DFT results

gas-phase reaction WF6 + HOSiH2OSiH2OH → W(OSiH2OSiH2OH)F5 + HF, second reactant: a molecular model of a pair of neighbouring silanols; surface modeled: silica by ωB97M-V//ωB97X-D3(BJ) (remark: not checked against measurements) => enthalpy change from reactants to products at 298 K -19.5 kJ mol⁻¹, molar Gibbs energy change on reaction at 100 °C and a pressure of 1 bar -13.0 kJ mol⁻¹, molar Gibbs energy change on reaction at 200 °C and a pressure of 1 bar -10.4 kJ mol⁻¹, molar Gibbs energy change on reaction at 300 °C and a pressure of 1 bar -7.7 kJ mol⁻¹, molar Gibbs energy change on reaction at 400 °C and a pressure of 1 bar -5.0 kJ mol⁻¹
gas-phase reaction Co(acac)2 → Co(CH3C(O)CHCO)(acac) + CH3, acac: acetylacetonate by ωB97M(2)//PBE0-D3(BJ) (remark: not checked against measurements; a ground state's spin is unsure) => molar enthalpy of reaction at 298 K 344.3 kJ mol⁻¹
gas-phase reaction CH2NH → HCN + H2 by r2SCAN-D4//PBE0-D3(BJ) (remark: not checked against measurements) => molar enthalpy of reaction at 298 K 58.5 kJ mol⁻¹
gas-phase reaction Al(N(CH3)2)2(hfac) → Al(CH3NCH2)(hfac) + HN(CH3)2, hfac: hexafluoroacetylacetonate by CCSD(T)//PBE0-D3(BJ) (remark: not checked against measurements) => molar enthalpy of reaction at 298 K 298.5 kJ mol⁻¹
gas-phase reaction BiBr3 + H2O → BiBr2(OH) + HBr by ωB97M(2)//PBE0-D3(BJ) (remark: not checked against measurements) => reaction enthalpy change, ΔH$_{rxn}$ (298 K) 76.0 kJ mol⁻¹
the gas-phase reaction Sn(OEt)4 + H2S → Sn(OEt)3(SH) + EtOH by ωB97M(2)//PBE0-D3(BJ) (remark: not checked against measurements) => reaction enthalpy change, ΔH$_{rxn}$ (298 K) -31.7 kJ mol⁻¹
gas-phase reaction MoO2Br2 + Si(NH2)4 → MoO(OSi(NH2)3)(NH2)Br2, second reactant: a molecular model of an amino group; surface modeled: silicon nitride by PW6B95-D3(BJ)//ωB97X-D3(BJ) (ωB97X-V for some structures) (remark: not checked against measurements; the new group bends back onto the metal, which a surface may not allow) => enthalpy change from reactants to products at 298 K -69.1 kJ mol⁻¹
gas-phase reaction Al(CH3CH(CH3)O)I2 → Al(CH3)I2 + CH3CHO by ωB97M-V//PBE0-D3(BJ) (remark: not checked against measurements) => molar enthalpy of reaction at 298 K 160.1 kJ mol⁻¹
the gas-phase reaction Zr(nBu)Cl3 → ZrHCl3 + C4H8, C4H8: 1-butene by ωB97M-V//PBE0-D3(BJ) (remark: not checked against measurements) => reaction enthalpy change, ΔH$_{rxn}$ (298 K) 133.9 kJ mol⁻¹, reaction Gibbs free energy at 298 K and 1 bar 85 kJ mol⁻¹, reaction Gibbs free energy at 500 K and 1 bar 49 kJ mol⁻¹, reaction Gibbs free energy at 700 K and 1 bar 14 kJ mol⁻¹
gas-phase reaction AlHI2 → AlI + HI by ωB97M(2)//PBE0-D3(BJ) (remark: the same calculation in ωB97M-V missed its lab check) => molar enthalpy of reaction at 298 K 195.9 kJ mol⁻¹
gas-phase reaction AlHCl2 → AlHCl + Cl by optB88-vdW//PBE0-D3(BJ) (remark: not checked against measurements) => molar enthalpy of reaction at 298 K 471.4 kJ mol⁻¹
gas-phase reaction P(NEt2)3 + H2O → P(NEt2)2(OH) + HNEt2 by PBE0-D3(BJ) (remark: not checked against measurements) => reaction enthalpy change, ΔH$_{rxn}$ (298 K) -22.0 kJ mol⁻¹, ΔS(298 K, 1 bar) for the reaction 48 J/(mol K)